DFT results

Task: estimate the GGA-PBEsol result for aluminum-site indium in AlRh5 (space group Cmmm) (site fraction 1/6).
Answer: substitution energy 1.43 eV